DFT results

Calculations on Sn-doped SrTiO3 perovskite (1 Sn replacing Ti per 8 f.u.) (stress-free, space group R3) with PBEsol (remark: not checked against measurements) yield a wavenumber of the lowest-lying optic mode at the Brillouin-zone centre (40-atom cell, no LO–TO splitting) of 52 1/cm and a frequency of the hardest optical Γ mode in the 40-atom cell with no LO-TO correction of 809 1/cm.